crystal & space group & case & theory & remark & result \\
\hline
cobalt tungsten phosphide CoWP & Pnma & (010) surface, film thickness 3.7 Å & DFT (PBEsol) & - & mean nearest-neighbour (NN) spacing 2.273 Å; film thickness t from the outermost nuclear positions 2.190 Å; minimum distance between any two atoms 2.179 Å \\
indium scandium zinc oxide InScZnO4 & R3m & (11-20) surface, film thickness 8.5 Å & PBE0 & - & theoretical min. direct gap 4.187 eV \\
hcp Au & P63/mmc & In substituting for Au, 1 in 36 & MACE-MPA-0 (machine-learned potential) & - & energy of substitution -0.49 eV \\
bismuth telluroiodide & P3m1 & atomically thin sheet, layer count 1 & r²SCAN+D3(BJ) & - & CBM effective mass 0.21 m0 \\
sodium scandium oxide NaScO2 & R-3m & substitutional Sr on the Na site, 1-in-7 doping, with +4.5% equibiaxial strain parallel to (0001) & DFT (PBE) & doubtful: it includes the strain energy of another functional's geometry & energy of substitution 0.39 eV \\
LuCoGa5 & P4/mmm & Sn substituting for Ga (3-fold site), 1 in 20 & PET-OMat-S (machine-learned potential) & - & energy of substitution 0.60 eV \\
aluminum gallium nitride Al5GaN6 & P31m & neutral Ga antisite on the Al site (site 1 of 2), 36-atom cell, chemical potentials of the pure elements & vdW-DF-cx & doubtful: it includes the strain energy of another functional's geometry & formation enthalpy 1.92 eV \\
reidite (zirconium silicate) & I41/a & (001) surface, film thickness 10.5 Å & DFT (PBEsol) & - & mean nearest-neighbour (NN) spacing 1.742 Å; film thickness t from the outermost nuclear positions 9.545 Å; minimum distance between any two atoms 1.667 Å \\
Nb2GeS & Imm2 & - & DFT (PBE) & doubtful: it includes the strain energy of another functional's geometry & E_form -0.64 eV per atom \\
germanium dioxide & - & slab cut parallel to the (001) plane, ~7 Å thick, outermost Ge replaced by Sn & HSE06@PBE & - & theoretical min. direct gap 1.855 eV \\
SnGeSSe & Pm & atomically thin sheet, thickness of 4 layers & optB86b-vdW & doubtful & E_vac − E_VBM 5.10 eV \\
NaReO4 & I41/a & (001) surface, 8.7 Å film & DFT (r2SCAN) & - & EA 4.56 eV \\
AgInS2 & Pna21 & (010) surface, 4.1 Å film & SCAN & doubtful: it includes the strain energy of another functional's geometry & E_surf 0.39 J m⁻² \\
ZrSSe & P3m1 & - & PBE+D3(BJ) & - & lattice parameter a 3.680 Å; unit cell dimension c 5.868 Å; ρ 4.879 g/cc; mean nearest-neighbour (NN) spacing 2.595 Å; average layer-to-layer distance 5.868 Å \\
BAl2P2As & Imm2 & (100) surface, film thickness 9.2 Å & PBE0@PBE & - & E_vac − E_VBM 6.31 eV \\
AlB2-type yttrium diboride & P6/mmm & neutral Y vacancy defect, supercell of 24 atoms, under yttrium-rich conditions & DFT (PBE) & - & formation enthalpy 4.62 eV \\
In2SeS & P-3m1 & sheet, 2 layers & hybrid DFT (HSE06) & - & theoretical electronic band gap 2.00 eV \\
indium gallium aluminum antimonide In4GaAlSb6 & Pm & substitutional Cd on the In site (site 3 of 4), 1/8 substitution & DFT (r2SCAN) & - & lattice parameter a 7.866 Å; lattice parameter b 4.518 Å; unit cell dimension c 11.13 Å; average distance from the impurity site to the 4 nearest atoms 2.795 Å; change in average atomic volume -0.428 % \\
Bi2SbAsSeTe5 & Pm & atomically thin sheet, thickness of 2 layers & DFT-LDA & doubtful & EA 4.83 eV \\
L10 MnGa & P4/mmm & (110) surface, 11.3 Å film & PW91 & - & theoretical electronic band gap 0.00 eV \\
vanadium tungsten nitride VWN2 & Pmm2 & substitutional Sb on the W site, 1/8 substitution & DFT (PBE) & - & density of states within about 0.4 eV of the Fermi energy 0.426 states/eV per atom \\
CaMgSi & Pnma & neutral Mg-on-Ca antisite, 24-atom cell, from the pure elements & DFT (r2SCAN) & doubtful: it includes the strain energy of another functional's geometry & formation enthalpy 1.20 eV \\
ordered Sn0.25Ge0.75 & Fmm2 & - & PET-OMAD-S (machine-learned potential) & - & E_form 0.12 eV per atom \\
ordered Si0.5Sn0.5 & P3m1 & substitutional P on the Si site (next to 4 Si), 1/12 substitution & DFT (PBEsol) & - & density of states within about 0.4 eV of the Fermi energy 0.216 states/eV per atom \\